DFT results

Q: What does HSE06 give for the titanium vanadium chromium nitride TiVCr2N4 (#25) (at p = 4.5 GPa) (remark: doubtful)?
A: The maximum spin magnetic moment on a single atom is 2.627 μ_B.

Q: What does HSE06 give for the yttrium scandium antimonide Y5ScSb6 (#12) ((001) biaxial strain, ε = +1.5%)?
A: The calculated electronic band gap is 0.00 eV.

Q: What does r2SCAN give for Y2Os2CGe2 (#12) (with the lattice vectors of Y2Fe2CGe2)?
A: The mean distance to the closest neighbouring atom is 2.213 angstrom and the d_avg (Os site to first-shell neighbours) is 1.853 angstrom.

Task: estimate the HSE06 result for ordered Si0.5Ge0.5O2 (#82) (+3.6% [100]/[001] shear strain).
Answer: calculated smallest valence-to-conduction band gap at the same k-point 6.830 eV, ΔE vs. the undeformed cell 1.560 meV per atom and shear stress σ_s 0.900 GPa

Task: estimate the HSE06 result for the potassium sodium tantalum oxide K2NaTa3O9 (#164) ((0001) biaxial strain, ε = -1.6%).
Answer: unit-cell parameter a 5.529 angstrom, cell parameter along the c axis 6.973 angstrom, D_calc 7.088 g/cm3, mean distance to the closest neighbouring atom 2.132 angstrom, smallest first-neighbour distance of tantalum 1.971 angstrom and largest Ta–ligand distance in the first coordination shell 1.976 angstrom

Task: estimate the HSE06 result for Cu3AgZn2Si2S8 (#5).
Answer: heat of formation -0.65 eV/atom

Q: What does PBEsol+DMFT give for NbMo3Se7Te (#156) ((0001) biaxial strain, ε = +2%)?
A: The maximum long-time d-shell magnetic moment in the paramagnetic phase is 0.254 μ_B, the largest instantaneous d-shell magnetic moment is 1.780 μ_B and the m*/m_band is 1.167.

Q: What does optB88-vdW give for V2Ni3Pd3 (Fmmm) (on the lattice of V2Pd3Au3)?
A: The DOS near E_F (about ±0.2 eV) is 1.573 states/eV per atom, the spin polarization near the Fermi level is 89.15 % and the maximum spin magnetic moment on a single atom is 1.643 μ_B.